{"formula": "indium gallium zinc oxide", "sg": "R3m", "case": "Se(O), ordered structure, O site coordinated by 1 Ga and 3 Zn, neutral charge state", "xc": "DFT (PBEsol)", "remark": "its small supercell probably lowers the symmetry", "shortest Se–Zn distance around Se (×3) [Å]": 2.31, "Se–Zn stretching force constant for the 3 nearest Zn neighbors [eV/Å²]": 7.5, "distance between Se and its nearest Ga neighbour [Å]": 2.36, "bond-stretching force constant k between Se and its nearest Ga neighbor [eV/Å²]": 7.6}